{"formula": "non-crystalline Ga-Zn oxide of metal composition Ga:Zn = 1:2", "case": "O atom (neighbours Zn at 1.91 Å (which has 3 O), Zn at 1.93 Å (4 O), Zn at 1.98 Å (4 O), Zn at 2.02 Å (4 O); 3.24 Å from the defect) at an O vacancy (charge +1; the missing O was bonded to 4 Zn; nearest metals Zn at 1.8 Å, Zn at 2.0 Å, Zn at 2.1 Å, Ga at 2.9 Å and Zn at 3.0 Å)", "xc": "HSE06 on r²SCAN geometries", "remark": "not checked against measurements; a learned potential made the glass; this form is never the stable one in HSE06", "contact hyperfine parameter for O-17 [MHz]": -19.8, "¹⁷O hyperfine tensor eigenvalue closest to zero [MHz]": -12.7, "principal ¹⁷O hyperfine coupling constant of intermediate magnitude [MHz]": -12.8, "oxygen-17 principal hyperfine parameter A of largest magnitude [MHz]": -34.0}